Calculated properties

trigonal Ba2InPt4Sn(10-10) surface [P-3m1], thickness t = 4.0 Å | PBEsol | density of states within about 0.2 eV of the Fermi level: 0.550 states/eV per atom
Sc3In3AlN7 [R3m], Y substituting for Sc (site 1 of 3), 1 in 9 | r2SCAN | lattice constant a: 3.213 Å | lattice constant c: 54.67 Å | mean distance from the doped site to its 6 nearest neighbours: 2.332 Å | change in volume per atom: 1.396 %